Computed values

Crystal; Space group; Case; Method; Remark; Result
SrSn5Te6; C2/m; -; PET-OMat-S (machine-learned potential); -; minimum optical phonon frequency ω_min at the Γ point (imaginary modes negative) -34.64 cm⁻¹
Ta3Nb3As3Sb2P; C2; under biaxial strain of -1.5% in the (001) plane; PBEsol; -; minimum optical phonon frequency ω_min at the Γ point (imaginary modes negative) 83.59 cm⁻¹
ordered In0.5Al0.5S; C2/c; -; HSE06; -; minimum optical phonon frequency ω_min at the Γ point (imaginary modes negative) 36.66 cm⁻¹
AgHfNbO5; C2/c; on the lattice of AgHfVO5; r²SCAN; doubtful: it relaxed to a cell whose proportions differ from the given one's by over 8%; "minimum optical phonon frequency ω_min at the Γ point (imaginary modes negative) -98.14 cm⁻¹; one-third of the trace of the high-frequency dielectric tensor 4.221; long-wavelength refractive index n_∞ averaged over polarisation directions 2.054"
NdIrSi3; I4mm; at the lattice parameters of NdCoSi3; SevenNet-0 (machine-learned potential); -; minimum optical phonon frequency ω_min at the Γ point (imaginary modes negative) 74.32 cm⁻¹
GaAlSSe2; Cc; under biaxial strain of -3% in the (001) plane; PBEsol; -; minimum optical phonon frequency ω_min at the Γ point (imaginary modes negative) 60.98 cm⁻¹
SrSn2Br5Cl; Cm; -; r²SCAN; -; "minimum optical phonon frequency ω_min at the Γ point (imaginary modes negative) -37.51 cm⁻¹; one-third of the trace of the high-frequency dielectric tensor 4.082; long-wavelength refractive index n_∞ averaged over polarisation directions 2.020"
Ga4NSb3; Pmm2; -; r²SCAN; -; minimum optical phonon frequency ω_min at the Γ point (imaginary modes negative) -91.09 cm⁻¹